monoclinic ZrCl4 in P2/c, no. 13, at p = 3 GPa | PBE+D3(BJ) | CBM effective mass 1.67 m_0